First-principles data

| Crystal | Space group | System | Method | Remark | Result |
|---|---|---|---|---|---|
| MgPd2Cu | P4/mmm, No. 123 | platinum substituting for palladium, 1 out of 16 | r2SCAN meta-GGA | - | ΔE_sub -0.21 eV |
| BaCaSn | Pnma | (010) surface, 10.5 Å film | HISS | doubtful: it includes the strain energy of another functional's geometry | surface formation energy 0.66 J/m^2 |
| BaAgSi | Immm, No. 71 | - | r2SCAN+SOC | - | D(E) averaged from about 0.4 eV below to about 0.4 eV above EF 0.592 states/eV per atom |
| D019 MoCo3 | P63/mmc, No. 194 | rhenium substituting for molybdenum, doped with 25% rhenium | WC | - | D(E) averaged from about 0.4 eV below to about 0.4 eV above EF 0.960 states/eV per atom; spin polarization P close to the Fermi level 0.64 %; net spin magnetisation per cell 3.098 μB; max. atomic spin moment ms 0.316 μB |
| trirutile-type NiTa2O6(001) surface | - | film thickness 4.5 Å | r2SCAN meta-GGA | - | IP 7.99 eV |
| YTaGe | P4/nmm, No. 129 | antimony substituting for germanium, 1 out of 8 | GGA-PBEsol | - | ΔE_sub 0.15 eV |
| Sr2AuZn3 | Fmmm, No. 69 | neutral vacant gold site, 36 atoms per supercell | HISS | - | D(E) averaged from about 0.4 eV below to about 0.4 eV above EF 0.508 states/eV per atom |
| LaCuO3 | Pbcm | (010) surface, 12.6 Å film | r2SCAN+D3(BJ) | - | IP 4.85 eV |
| WRh(110) surface | P4/mmm, No. 123 | film thickness 11.6 Å | DFT-LDA | - | vacuum work function 4.87 eV |
| Li2PdTeO6 | R3, No. 146 | neutral antisite tellurium on the palladium sublattice, 40 atoms per supercell | HSE06 hybrid DFT | - | computed maximum gap around the Fermi energy 2.292 eV; computed highest occupied to lowest unoccupied eigenvalue gap 2.292 eV |
| BaCu2In | R-3m, No. 166 | - | r2SCAN+SOC | - | volume per atom 25.1 Å3/atom |
| Mg6Ir2Ag(0001) surface | P-3m1, No. 164 | film thickness 8.5 Å | r2SCAN meta-GGA | - | surface formation energy 1.11 J/m^2 |
| Mg2NiAg | P4/mmm, No. 123 | neutral vacant nickel site, 32 atoms per supercell | GGA-PBEsol | - | D(E) averaged from about 0.4 eV below to about 0.4 eV above EF 0.408 states/eV per atom |
| ordered Hf0.8Zr0.2S2 | P-3m1, No. 164 | tantalum substituting for hafnium (site 2 of 2), 1 out of 12 | HSE06+D3(BJ) | doubtful: it includes the strain energy of another functional's geometry | ΔE_sub 2.55 eV |
| PbSnS2(10-10) surface | P-3m1, No. 164 | film thickness 8.3 Å | HSE06 hybrid DFT | doubtful: it includes the strain energy of another functional's geometry | surface formation energy 0.27 J/m^2 |
| perovskite GdCrO3 | - | - | HISS | not the ground state | net spin moment 2.00 Bohr magnetons per atom |
| La2Pt4AlSi3 | C222, No. 21 | neutral interstitial aluminum, pure-element reservoirs, 30-atom supercell | GGA-PBEsol | - | defect formation energy 1.97 eV |
| Al3BNP3 | Cm, No. 8 | - | PET-OMAD-S+D3(BJ) (machine-learned potential) | - | minimum optical phonon frequency ω_min at the Γ point (imaginary modes negative) 97.36 cm⁻¹ |
| Mg2SiO4(001) surface | Fddd, No. 70 | film thickness 10.8 Å | HISS | - | E_vac − E_CBM 2.63 eV |
| RuIrCuAl | P4mm, No. 99 | silver substituting for copper, 1 out of 8 | r2SCAN+SOC | - | D(E) averaged from about 0.4 eV below to about 0.4 eV above EF 0.684 states/eV per atom |
| WRh2 | Pnma, No. 62 | - | PET-OMAD-S (machine-learned potential) | - | volume per atom 14.1 Å3/atom |
| MgFe4Sn6(100) surface | I-42m, No. 121 | film thickness 9.8 Å | HSE06 hybrid DFT | - | computed band gap 0.00 eV |
| MnCo4Ga3 | R-3m, No. 166 | aluminum substituting for gallium (14-fold site), 1 out of 12 | GGA-PBEsol | - | lattice parameter a 4.001 Å; cell parameter along the c axis 19.64 Å; ⟨d⟩ from the doped site to its 14 NNs 2.611 Å; change in cell volume per atom -0.090 % |
| GeSb2Te4 | R3m, No. 160 | palladium substituting for germanium, 1 out of 7 | r2SCAN+rVV10 | - | ΔE_sub 0.23 eV |